Computed values

At the HSE06 hybrid DFT level, CaBiO(PO4) (No. 2) shows a calculated VBM–CBM gap of 4.8 eV.